Calculated properties

Formula	Space group	Case	Functional	Remark	Result
InAl(BO$_3$)$_2$	R-3	-	r2SCAN	-	rms displacement along one axis at 0 K (In) 0.032 Å; rms displacement along one axis at 0 K (Al) 0.042 Å; rms displacement along one axis at 0 K (B) 0.049 Å; rms displacement along one axis at 0 K (O) 0.051 Å
Ba3SrN2F2	Cm	holes	r²SCAN+SOC	The undoped crystal's own electrons and holes change the coefficient by 10 μV/K or more up to 10¹⁸ per cm³ at 900 K, and the second set's often at heavier doping and lower temperature too. Those values hang on the gap, and on giving electrons and holes the same relaxation time. r2SCAN usually makes a gap too narrow. HSE06 gives these bands a gap of 2.14 eV; The holes are so heavy that they may hop rather than move in bands, which the calculation assumes	Seebeck coefficient at 300 K (doping 1e+18 per cm³) 814 μV/K; Seebeck coefficient at 300 K (doping 1e+19 per cm³) 616 μV/K; Seebeck coefficient at 300 K (doping 1e+20 per cm³) 418 μV/K; Seebeck coefficient at 300 K (doping 1e+21 per cm³) 220 μV/K
Ba$_2$TaAs$_3$	Cmcm	temp. 600 K	r²SCAN+rVV10	-	frequency below which heat is carried in 100 nm grains (50%) 52 cm-1; frequency below which heat is carried in 100 nm grains (90%) 124 cm-1
Nb4AlC3	P63/mmc	-	r²SCAN+SOC	The undoped crystal's own electrons and holes change the coefficient by 10 μV/K or more up to 10²¹ per cm³ at 300 K, up to 10²¹ at 600 K and up to 10²¹ at 900 K, and the second set's often at heavier doping and lower temperature too. Those values, of which some even have their sign reversed, hang on the overlap, and on giving electrons and holes the same relaxation time. r2SCAN can close a real gap. HSE06 gives these bands no gap	undoped carriers of each sign (300 K) 6e+21 per cm³; undoped carriers of each sign (600 K) 6e+21 per cm³; undoped carriers of each sign (900 K) 6e+21 per cm³